First-principles data

Experimentally, Zn4B6O13 (I-43m) has a refractive index of 1.7464 (at 589 nm). Calculations on Zn4B6O13 in I-43m with r2SCAN shifted to the HSE06 gap yield a refractive index at long wavelengths of 1.71, an electronic permittivity of 2.92, a refractive index at 589 nm of 1.72, a Abbe number of 68, an onset of direct absorption at 1 per μm of 5.92 eV and a theoretical onset above band gap of 0.44 eV.

Calculations on Ca2LaMg3 in P4/mmm with r²SCAN yield an elastic constant (C11) of 38.2 GPa, an elastic constant (C12) of 23.4 GPa, an elastic constant (C13) of 24.0 GPa, an elastic constant (C33) of 38.5 GPa, an elastic constant (C44) of 27.4 GPa and an elastic constant (C66) of 28.5 GPa.

Calculations on HfZrNi in Ima2 with r²SCAN yield a quadrupole coupling size (Zr) of 31.8 MHz, a highest NQR line (Zr) of 8.93 MHz, a field gradient Vzz (Ni) of -0.62 ×10²¹ V/m², a field gradient's asymmetry (Ni) of 0.84, a quadrupole coupling size (Ni) of 2.42 MHz and a highest NQR line (Ni) of 1.34 MHz.

Calculations on Li2ZnGa in F-43m with r²SCAN yield a unscreened plasma energy of free electrons of 7.39 eV, a lowest plasmon of 2.29 eV, a width of clear window above plasmon of 0.27 eV, a plasmonic quality −ε1/ε2 at 633 nm of 3.9, a sunlight absorbed by an opaque piece of 27 % and a daylight through a 10 nm film of 83 %.

Calculations on Sr2ZnBiN in P4/mmm with HSE06 yield a theoretical band gap with spin-orbit coupling of 0.00 eV.

With r²SCAN, we obtain for ZrPt5 in Cmmm a nearest neighbours (Zr–Pt) of 2.78 Å and a nearest neighbours (Pt–Pt) of 2.80 Å.

With r²SCAN, we obtain for ZrTi2C3 in P-3m1 a theoretical band gap of 0.00 eV.

With r²SCAN, we obtain for SrCoSn3 in I4mm a states at the Fermi level per eV per atom of its element (Sr 4d) of 0.22, a states at the Fermi level per eV per atom of its element (Co 3d) of 0.85, a states at the Fermi level per eV per atom of its element (Sn 5s) of 0.058 and a states at the Fermi level per eV per atom of its element (Sn 5p) of 0.26.